crystal; space group; case; theory; remark; result
wurtzite AlN co-doped with Mg (8.33% of cation sites) and Hf (8.33% of cation sites); -; single-domain (0001) epitaxial film, -3% biaxial strain, alloy modeled by one Al40Mg4Hf4N48 SQS; r2SCAN meta-GGA; the same calculation in r2SCAN+rVV10 missed its lab check; d33,f (clamped film, out-of-plane) 3.23 pm/V
single platinum adatom on suspended monolayer PtS2 (1T polytype) without defects; -; -; RPBE on r²SCAN+rVV10 geometries; not checked against measurements; permeation barrier across the sheet, referenced to the landing site 3.18 eV
β-Ga2O3; C2/m, No. 12; Li interstitial defect (Li_{i}), q = +1, defect density 1×10²⁰ cm⁻³, without phonon-carrier scattering; PBEsol (partly with r²SCAN force constants) + T-matrix and Boltzmann transport; "the same calculation in r2SCAN missed its lab check on dopants that give free carriers; the defect's scattering is probably a little low"; "⟨τph-def⁻¹⟩ at 1.5 THz 1.8 ns⁻¹; ⟨τph-def⁻¹⟩ at 2 THz 18 ns⁻¹; ⟨τph-def⁻¹⟩ at 3 THz 32 ns⁻¹; ⟨τph-def⁻¹⟩ at 4 THz 62 ns⁻¹; ⟨τph-def⁻¹⟩ at 6 THz 70 ns⁻¹"
isolated neutral Ti–Cu atom pair; -; ΔE = E_pair − ΣE_atom, lowest electronic state identified; scalar-relativistic MP2; "not checked against measurements; less sure, as one determinant describes the pair poorly"; "interaction energy ΔE_int at 1.2 Å 26.98 eV; interaction energy ΔE_int at 1.3 Å 16.26 eV; interaction energy ΔE_int at 1.4 Å 10.17 eV; interaction energy ΔE_int at 1.5 Å 6.557 eV; interaction energy ΔE_int at 1.6 Å 4.056 eV; interaction energy ΔE_int at 2 Å -0.390 eV"